First-principles data

PtNi$_{4}$ (space group I4/m)
functional: MS-B86bl
DOS near E$_{F}$ (about ±0.4 eV): 1.125 states/eV per atom
spin polarization near the Fermi level: -66.13 %
maximum site-projected spin moment: 0.772 Bohr magnetons

Zn3Ir3Co2 (space group Pmmn), 2 + 2 superlattice
functional: HSE06
remark: doubtful: the cell isn't fully relaxed
calculated energy gap: 0.0 eV

CoIr2PdSi4 (space group Pm)
functional: PBEsol
E$_{form}$: -0.7 eV atom⁻¹

Au$_{3}$InBiSb (space group Cmme), (2+2) SL
functional: r2SCAN
calculated energy gap: 0.0 eV